Computed values

Compound & Symmetry & System & Method & Remark & Substitution energy E$_{sub}$ [eV] \\
\hline
VRh$_{6}$Ga & P4/mmm, No. 123 & iridium substitutional on rhodium (next to 8 Rh and 4 V), on 1 of 24 sublattice sites & r²SCAN+rVV10 & - & -0.16 \\
Ti$_{6}$RhCu & Fmmm, No. 69 & nickel substitutional on copper, on 1 of 4 sublattice sites & r²SCAN & - & -0.52 \\
ZrTaV2Ge2 & P4mm & Ti substituting for Zr, 1 in 4 & PBEsol & - & 0.32 \\
β-aluminum titanate & - & ruthenium substitutional on titanium, on 1 of 6 sublattice sites & r²SCAN+D3(BJ) & - & 7.75 \\
SnMoS$_{2}$Se$_{2}$ & P1, No. 1 & phosphorus substitutional on sulfur (site 1 of 4), on 1 of 12 sublattice sites & HSE06 & doubtful: it includes the strain energy of another functional's geometry & 0.28 \\
Sc$_{4}$PtCu$_{2}$Ga & R$\bar{3}$m, No. 166 & tungsten substitutional on scandium (14-fold site), on 1 of 16 sublattice sites & r²SCAN+SOC & doubtful: it includes the strain energy of another functional's geometry & 2.85 \\
BaH$_{2}$TeO$_{2}$F$_{4}$ & Pmn2$_{1}$, No. 31 & aluminum substitutional on tellurium, on 1 of 4 sublattice sites & PBEsol & - & -3.40 \\
Ta$_{2}$WN$_{3}$ & P31m, No. 157 & niobium substitutional on tantalum, on 1 of 12 sublattice sites & r²SCAN & doubtful: the cell's symmetry or starting geometry may have kept it from a lower structure & -0.16 \\
ordered Ge$_{0.625}$Si$_{0.375}$ & P$\bar{4}$m2, No. 115 & antimony substitutional on germanium (site 3 of 3), on 1 of 20 sublattice sites & LDA & doubtful: it includes the strain energy of another functional's geometry & 0.90 \\
ZrNi$_{2}$Si$_{2}$ & I4/mmm, No. 139 & rhenium substitutional on nickel, on 1 of 10 sublattice sites & r²SCAN+rVV10 & - & 1.35 \\
4Hb-tantalum diselenide & - & lutetium substitutional on tantalum (site 2 of 2), on 1 of 12 sublattice sites & r²SCAN & doubtful: it includes the strain energy of another functional's geometry & -1.02 \\
V3Cr4 & R-3 & Ti substituting for Cr (next to 8 Cr), 1 in 16 & rMS-RPBEl & doubtful: it includes the strain energy of another functional's geometry & 0.44 \\
ZrNbCN & P3m1, No. 156 & tantalum substitutional on zirconium (site 3 of 3), on 1 of 12 sublattice sites & r²SCAN & - & 0.67 \\
AgCuHgSiSe$_{4}$ & I$\bar{4}$, No. 82 & indium substitutional on mercury, on 1 of 4 sublattice sites & PET-OMat-S (machine-learned potential) & - & -0.31 \\
Mg$_{2}$HfIn & P4/mmm, No. 123 & zirconium substitutional on hafnium, on 1 of 8 sublattice sites & HSE06 & - & -0.51 \\
rhombohedral bismuth selenide & - & beryllium substitutional on bismuth, on 1 of 14 sublattice sites & HSE06+D3(BJ) & doubtful: it includes the strain energy of another functional's geometry & 0.93 \\
Zn3In2Ge3N8 & Pm & O substituting for N (site 2 of 8), 1 in 16 & r²SCAN & - & -0.93 \\
FeNi$_{5}$P & P4/mmm, No. 123 & manganese substitutional on iron, on 1 of 4 sublattice sites & PET-OMat-S (machine-learned potential) & - & -0.29 \\
Hf4Ru7Ge6 & Im-3m & Nb substituting for Hf, 1 in 8 & LDA & doubtful: it includes the strain energy of another functional's geometry & 1.35 \\
Sr$_{2}$Pd$_{6}$BSi & R$\bar{3}$m, No. 166 & barium substitutional on strontium, on 1 of 8 sublattice sites & PET-OMat-S (machine-learned potential) & - & 0.43 \\
Ta$_{6}$Mo & R$\bar{3}$m, No. 166 & tungsten substitutional on tantalum (next to 3 Mo and 11 Ta), on 1 of 24 sublattice sites & vdW-DF3-opt2 & doubtful: it includes the strain energy of another functional's geometry & -0.02 \\
BaSbAs2 & C2/m & Bi substituting for Sb, 1 in 8 & HSE06 & - & 0.28 \\
NiB$_{2}$SiO$_{6}$ & R$\bar{3}$, No. 148 & iron substitutional on nickel, on 1 of 7 sublattice sites & r²SCAN & doubtful: the run may have ended in a false, metastable or unconverged electronic or spin state & 0.19 \\
AgSn$_{2}$ & I4/mmm, No. 139 & gallium substitutional on tin, on 1 of 18 sublattice sites & r²SCAN+SOC & doubtful: it includes the strain energy of another functional's geometry & 0.05 \\
Ca$_{3}$Mg$_{7}$Zn$_{4}$ & C2/m, No. 12 & cadmium substitutional on magnesium (3-fold site), on 1 of 21 sublattice sites & PBEsol & - & -0.29 \\
L12 Ni3Sn & Pm-3m & Ta substituting for Sn, 1 in 8 & PBEsol & - & -0.86 \\
TaIrNiZn & I$\bar{4}$m2, No. 119 & iron substitutional on iridium, on 1 of 8 sublattice sites & r²SCAN+rVV10 & doubtful: it includes the strain energy of another functional's geometry & 1.68 \\
HgRhF$_{6}$ & R$\bar{3}$, No. 148 & antimony substitutional on mercury, on 1 of 4 sublattice sites & AM05 & doubtful: it includes the strain energy of another functional's geometry & -2.41 \\
ZrTiNi$_{2}$Ge$_{4}$ & P4mm, No. 99 & bismuth substitutional on germanium (site 1 of 3), on 1 of 16 sublattice sites & PBEsol & - & 1.58 \\
C11b Cr$_{2}$Al & - & indium substitutional on aluminum, on 1 of 9 sublattice sites & HSE06 & - & 1.56 \\
LiZnBO$_{3}$ & P$\bar{1}$, No. 2 & silicon substitutional on boron (site 2 of 2), on 1 of 8 sublattice sites & AM05 & doubtful: it includes the strain energy of another functional's geometry & 1.24 \\
InGa$_{6}$As$_{7}$ & Imm2, No. 44 & silicon substitutional on arsenic (site 4 of 4), on 1 of 14 sublattice sites & MACE-MPA-0 (machine-learned potential) & - & 0.98 \\